Simulation summary

Ag3BiO4 (#1) / mBEEF (remark: doubtful: it includes the strain energy of another functional's geometry) / total-energy difference E − E(ordered I-42m) -1.213 meV/atom
Al2PAs (R3m), -2.4% biaxial strain in the (10-10) plane, other dimensions held / evGW0@r²SCAN / calculated minimum direct band gap 2.998 eV
RbLiWO4 (#173) / r2SCAN (remark: doubtful: the cell is unstable against strain in DFT) / bulk modulus B0 27 GPa
Cu7Si2 (#164) / PBEsol (remark: doubtful: two programs disagree under PBEsol) / refractive index n (λ = 193 nm) 1.496
CuPbF6 (#148) / HSE06 / net spin moment 0.12 μB per atom
FePd3Pt5 (#44), spins antiparallel between neighbouring (001) planes / PBEsol / cell volume per atom 14.5 Å³ per atom
Ag2MoTe4 (#121) / r²SCAN+rVV10 / me* 0.61 mₑ
Cu6BiSbSe8 (#38), (001)-plane biaxial strain: +3.6% / r2SCAN / cell parameter a 8.434 Å / lattice parameter b 8.344 Å / lattice parameter c 10.70 Å / mass density 5.928 g cm⁻³ / mean NN distance 2.443 Å / min. Sb–1NN distance 2.661 Å
RhSi4O10 (#130) / BEEF-vdW / lowest zone-centre optic mode frequency (negative when imaginary) -26.30 cm⁻¹
CsRbV2N4 (#216), (001)-plane biaxial strain: -3.6% / HSE12 / calculated minimum direct band gap 1.487 eV
Pb6SSeTe4 (#8), (100)-plane biaxial strain: -1% / PBEsol / cell volume per atom 30.7 Å³ per atom
VTe2 (P63mc) / BEEF-vdW / density of states within about 0.2 eV of the Fermi energy 0.845 states/eV per atom / spin polarization near the Fermi level 72.26 % / maximum site-projected spin moment 1.344 μ_B
Rb2TeSeS4 (#1), -1.2% [001] uniaxial strain / r2SCAN / me* 0.85 mₑ
Sc4Fe3Pd (#65) / r2SCAN (remark: doubtful: two programs disagree under PBEsol) / maximum site-projected spin moment 2.700 μ_B
UPtSn (#189), +1.5% [1-100] uniaxial strain / r2SCAN / net spin moment 1.01 μB per atom
Li9BiSb2 (#71), (001)-plane biaxial strain: +1.5% / DD-r²SCANH / calculated minimum direct band gap 1.584 eV